formula; symmetry; theory; result
Ba2Pd3AuGe4; P-4m2; r2SCAN meta-GGA; bulk modulus B0 79 GPa
NaInPaBr6; P-31c; r2SCAN+rVV10; "magnitude of the In quadrupole coupling constant 8.07 MHz; highest ν_NQR(In) 1.35 MHz; Vzz at the Br nucleus 8.41 ×10²¹ V/m²; asymmetry parameter of the electric field gradient at Br 0.73; magnitude of the Br quadrupole coupling constant 62.8 MHz; highest ν_NQR(Br) 34.1 MHz"